First-principles data

- gaseous SeHF⁻, doublet, anion of: fluorohydridoselenium: ωB97X-D3(BJ) Hirshfeld charge on Se -0.44 e, Hirshfeld charge on H -0.01 e, Hirshfeld charge on F -0.55 e, Hirshfeld Nα − Nβ for the Se atom 0.71, Hirshfeld Nα − Nβ for the H atom 0.02, Hirshfeld Nα − Nβ for the F atom 0.27
- gaseous SeH, name: selenium monohydride: ωB97X-D3(BJ) Hirshfeld charge on Se -0.04 e, Hirshfeld charge on H 0.04 e, Hirshfeld Nα − Nβ for the Se atom 0.98, Hirshfeld Nα − Nβ for the H atom 0.02
- gaseous SeF⁺, triplet, cation of: selenium monofluoride: ωB97X-D3(BJ) Hirshfeld charge on Se 0.97 e, Hirshfeld charge on F 0.03 e, Hirshfeld Nα − Nβ for the Se atom 1.77, Hirshfeld Nα − Nβ for the F atom 0.23
- gaseous Se(SiH3)Cl, name: chloro(silyl)selenium: ωB97X-D3(BJ) Hirshfeld charge on Se 0.01 e, silyl group charge (Hirshfeld) 0.08 e, Hirshfeld charge on Cl -0.09 e
- gaseous SeH(SMe)⁻, doublet, anion of: hydrido(methanethiolato)selenium: ωB97X-D3(BJ) Hirshfeld charge on Se -0.47 e, Hirshfeld charge on the terminal H atom bonded to the central Se -0.02 e, Hirshfeld charge on the methanethiolato ligand -0.51 e, Hirshfeld Nα − Nβ for the Se atom 0.47, Hirshfeld spin density on the terminal H of the central Se atom 0.01, Hirshfeld spin population on the methanethiolato ligand 0.52
- gaseous SeHBr, name: bromohydridoselenium: ωB97X-D3(BJ) Hirshfeld charge on Se 0.02 e, Hirshfeld charge on H 0.05 e, Hirshfeld charge on Br -0.08 e
- gaseous SeI⁻, singlet, anion of: selenium monoiodide: ωB97X-D3(BJ) Hirshfeld charge on Se -0.66 e, Hirshfeld charge on I -0.34 e
- gaseous Se(vinyl)⁺, singlet, rearranged, cation of: vinylselenium: ωB97X-D3(BJ) (remark: a ground state's spin is unsure) Hirshfeld charge on Se 0.51 e
- gaseous SeOBr⁺, singlet, cation of: bromooxoselenium: ωB97X-D3(BJ) Hirshfeld charge on Se 0.82 e, Hirshfeld charge on O -0.10 e, Hirshfeld charge on Br 0.28 e
- gaseous SeI, name: selenium monoiodide: ωB97X-D3(BJ) Hirshfeld charge on Se -0.03 e, Hirshfeld charge on I 0.03 e, Hirshfeld Nα − Nβ for the Se atom 0.82, Hirshfeld Nα − Nβ for the I atom 0.18
- gaseous Se(iPr)Cl, name: chloro(isopropyl)selenium: ωB97X-D3(BJ) Hirshfeld charge on Se 0.10 e, net charge on the isopropyl ligand from Hirshfeld population analysis 0.00 e, Hirshfeld charge on Cl -0.10 e
- gaseous SeCl(SMe)⁺, doublet, cation of: chloro(methanethiolato)selenium: ωB97X-D3(BJ) Hirshfeld charge on Se 0.44 e, Hirshfeld charge on Cl 0.11 e, Hirshfeld charge on the methanethiolato ligand 0.45 e, Hirshfeld Nα − Nβ for the Se atom 0.49, Hirshfeld Nα − Nβ for the Cl atom 0.08, Hirshfeld spin population on the methanethiolato ligand 0.44
- gaseous Se(iPr)⁺, triplet, cation of: isopropylselenium: ωB97X-D3(BJ) Hirshfeld charge on Se 0.67 e, net charge on the isopropyl ligand from Hirshfeld population analysis 0.33 e, Hirshfeld Nα − Nβ for the Se atom 1.79, Hirshfeld spin population on the isopropyl ligand 0.21
- gaseous Se(CF3)Cl⁻, doublet, anion of: chloro(trifluoromethyl)selenium: ωB97X-D3(BJ) Hirshfeld charge on Se -0.22 e, q_Hirshfeld(CF3) -0.25 e, Hirshfeld charge on Cl -0.53 e, Hirshfeld Nα − Nβ for the Se atom 0.59, net spin population on the trifluoromethyl moiety from Hirshfeld partitioning 0.04, Hirshfeld Nα − Nβ for the Cl atom 0.36
- gaseous Se(NHMe)2⁺, doublet, cation of: bis(methylamido)selenium: ωB97X-D3(BJ) Hirshfeld charge on Se 0.49 e, least positive Hirshfeld charge on one methylamido ligand 0.15 e, most positive Hirshfeld charge on one methylamido ligand 0.35 e, Hirshfeld Nα − Nβ for the Se atom 0.48, lowest Hirshfeld spin population on one methylamido ligand 0.04, highest Hirshfeld spin population on one methylamido ligand 0.49
- gaseous SeOF2⁺, doublet, cation of: difluorooxoselenium: ωB97X-D3(BJ) Hirshfeld charge on Se 0.97 e, Hirshfeld charge on O 0.06 e, Hirshfeld net atomic charge on each fluorine -0.01 e, Hirshfeld Nα − Nβ for the Se atom 0.06, Hirshfeld Nα − Nβ for the O atom 0.89, Hirshfeld spin population per F atom 0.03